Computed values

Task: estimate the r2SCAN+U+rVV10 result for triclinic FePoBr6 [P-1].
Answer: effective mass of electrons 1.10 m₀

Task: estimate the r²SCAN result for tetragonal KRh2SbAs [I4mm].
Answer: average Bader charge of K 0.79 e, average Bader charge of Rh -0.33 e, average Bader charge of Sb 0.08 e and average Bader charge of As -0.20 e

Task: estimate the r2SCAN+rVV10 result for tetragonal La5SbSe4 [I4/mmm].
Answer: C_abs/V of a small sphere in water (400–700 nm) 20 μm²/μm³ and C_abs/V of a small sphere in water (700–1350 nm) 24 μm²/μm³

Task: estimate the r2SCAN+rVV10 result for BaScBi [I4/mmm].
Answer: calculated band-gap energy 0.0 eV